Calculations on HfZr2CN2 (I4mm) (+2.4% biaxial strain in the (001) plane, other dimensions held) with PW91 yield a density of states within about 0.2 eV of the Fermi energy of 0.287 states/eV per atom, an elastic strain energy of 26.58 meV atom⁻¹ and an average in-plane normal stress (+ tensile, − compressive) of 13.03 GPa. Calculations on PtPd (P4/mmm) (lattice parameters set to FePd values) with PBE yield a density of states within about 0.2 eV of the Fermi energy of 1.510 states/eV per atom and an average Fermi velocity of 3.979 10⁵ m/s. With PBE, we obtain for Mn2GaAl2Ge (P4mm) (+1.6% isotropic strain within the (001) plane) a density of states within about 0.2 eV of the Fermi energy of 0.329 states/eV per atom, a spin polarization around the Fermi energy of -12.27 %, a max. atomic spin moment ms of 1.989 μB, an elastic strain energy of 5.196 meV atom⁻¹ and an average in-plane normal stress (+ tensile, − compressive) of 3.469 GPa. With PBE, we obtain for a free-standing 2D crystal of NbS2 (remark: doubtful) a density of states within about 0.2 eV of the Fermi energy of 0.592 states/eV per atom. With r²SCAN, we obtain for simple cubic Sn a density of states within about 0.2 eV of the Fermi energy of 0.538 states/eV per atom and an average Fermi velocity of 13.51 10⁵ m/s. With WC, we obtain for HgZnAl6 (P4/mmm) (+1.2% biaxial strain in the (110) plane) a density of states within about 0.2 eV of the Fermi energy of 0.365 states/eV per atom. Calculations on vulcanite CuTe with rev-vdW-DF2 yield a density of states within about 0.2 eV of the Fermi energy of 0.358 states/eV per atom, an average Fermi velocity of 7.103 10⁵ m/s, a VRH shear modulus G of 15.94 GPa, a Hill-averaged Young's modulus of 40.41 GPa and a polycrystalline Poisson's ratio ν (Hill average) of 0.268. With rev-vdW-DF2, we obtain for WPBr (P-6m2) a density of states within about 0.2 eV of the Fermi energy of 0.822 states/eV per atom. Calculations on CoZn (P-6m2) (+2.25% (0001) biaxial strain, out-of-plane dimension fixed) with PBE yield a density of states within about 0.2 eV of the Fermi energy of 1.157 states/eV per atom, an average Fermi velocity of 2.546 10⁵ m/s, a spin polarization around the Fermi energy of -69.70 %, a max. atomic spin moment ms of 1.484 μB, an elastic strain energy of 12.65 meV atom⁻¹ and an average in-plane normal stress (+ tensile, − compressive) of 6.841 GPa. With PBE, we obtain for a free-standing 2D crystal of HgGeSe3 a density of states within about 0.2 eV of the Fermi energy of 0.498 states/eV per atom. Calculations on auricupride (AuCu3) (under an applied pressure of 4 GPa) with PW91 yield a density of states within about 0.2 eV of the Fermi energy of 0.264 states/eV per atom. Calculations on PrPt4In (F-43m) (+1% isotropic strain within the (001) plane) with PBEsol yield a density of states within about 0.2 eV of the Fermi energy of 1.728 states/eV per atom, a spin polarization around the Fermi energy of 71.92 %, a max. atomic spin moment ms of 1.836 μB, an elastic strain energy of 2.450 meV atom⁻¹ and an average in-plane normal stress (+ tensile, − compressive) of 2.181 GPa. Calculations on hcp Pt (P63/mmc) (+4.5% biaxial strain in the (0001) plane) with LAK (remark: doubtful) yield a density of states within about 0.2 eV of the Fermi energy of 2.423 states/eV per atom. With PBE, we obtain for HfWN2 (P3m1) a density of states within about 0.2 eV of the Fermi energy of 0.254 states/eV per atom and an average Fermi velocity of 2.302 10⁵ m/s. Calculations on NbWO4 (Cmmm) (under an applied pressure of 6 GPa) with PBE yield a density of states within about 0.2 eV of the Fermi energy of 0.479 states/eV per atom. Calculations on B2 NiAl (Pm-3m) (under an applied pressure of 12 GPa) with SCAN yield a density of states within about 0.2 eV of the Fermi energy of 0.370 states/eV per atom and an average Fermi velocity of 7.951 10⁵ m/s. Calculations on a sheet of TaMoTe4 with PBEsol yield a density of states within about 0.2 eV of the Fermi energy of 0.728 states/eV per atom. With PBE, we obtain for Fe2CoNi (P-6m2) (+2% biaxial strain in the (11-20) plane) a density of states within about 0.2 eV of the Fermi energy of 1.201 states/eV per atom, an average Fermi velocity of 2.441 10⁵ m/s, a spin polarization around the Fermi energy of -36.21 % and a max. atomic spin moment ms of 2.281 μB. Calculations on anti-NiAs-type NbN (uniaxial strain ∥ [0001]: +1%) with LDA yield a density of states within about 0.2 eV of the Fermi energy of 0.193 states/eV per atom, an average Fermi velocity of 4.743 10⁵ m/s, an elastic strain energy of 1.864 meV atom⁻¹ and a uniaxial stress (tension positive) of 6.059 GPa. Calculations on Ca2FeNbO6 (P4/mmm) with r²SCAN yield a density of states within about 0.2 eV of the Fermi energy of 0.185 states/eV per atom, a spin polarization around the Fermi energy of -18.07 % and a max. atomic spin moment ms of 3.788 μB. With LDA, we obtain for D022 TiAl3 (I4/mmm) a density of states within about 0.2 eV of the Fermi energy of 0.429 states/eV per atom and an average Fermi velocity of 4.617 10⁵ m/s. Calculations on Ca3Hg2 (P4/mbm) with r²SCAN yield a density of states within about 0.2 eV of the Fermi energy of 0.766 states/eV per atom. Calculations on HfZrBr3Cl3 (P31m) (under an applied pressure of 1.5 GPa) with PBE+D3(BJ) (remark: doubtful: the average over energy may be far from the value at the Fermi level itself, and can even change the other way) yield a density of states within about 0.2 eV of the Fermi energy of 0.306 states/eV per atom. With LDA, we obtain for Hg2TeS (R-3m) a density of states within about 0.2 eV of the Fermi energy of 0.463 states/eV per atom and an average Fermi velocity of 6.056 10⁵ m/s. Calculations on PtPdHg2 (C2/m) with PBEsol yield a density of states within about 0.2 eV of the Fermi energy of 0.415 states/eV per atom and an average Fermi velocity of 6.852 10⁵ m/s. With PBEsol, we obtain for Na4Au3 (Cmmm) a density of states within about 0.2 eV of the Fermi energy of 0.258 states/eV per atom. With PW91, we obtain for a free-standing 2D crystal of VSe2 (lattice parameters set to TaSe2 values) (remark: doubtful) a density of states within about 0.2 eV of the Fermi energy of 0.475 states/eV per atom and a spin polarization around the Fermi energy of 69.46 %. With PBE, we obtain for Pt2CuAl5 (Pm) (lattice parameters set to Ni2CuAl5 values) a density of states within about 0.2 eV of the Fermi energy of 0.303 states/eV per atom. Calculations on AsNbO4 (P-4m2) (lattice parameters set to SbNbO4 values) with PBE yield a density of states within about 0.2 eV of the Fermi energy of 0.058 states/eV per atom. Calculations on CaSm (R-3m) with PBE yield a density of states within about 0.2 eV of the Fermi energy of 4.053 states/eV per atom, an average Fermi velocity of 0.881 10⁵ m/s, a spin polarization around the Fermi energy of 76.85 % and a max. atomic spin moment ms of 5.691 μB. With r²SCAN+rVV10, we obtain for WRu (P4/mmm) a density of states within about 0.2 eV of the Fermi energy of 0.918 states/eV per atom and an average Fermi velocity of 6.312 10⁵ m/s. With WC, we obtain for CrZn2Te3 (Imm2) (under an applied pressure of 6 GPa) a density of states within about 0.2 eV of the Fermi energy of 0.355 states/eV per atom, a spin polarization around the Fermi energy of 100 % and a max. atomic spin moment ms of 3.295 μB.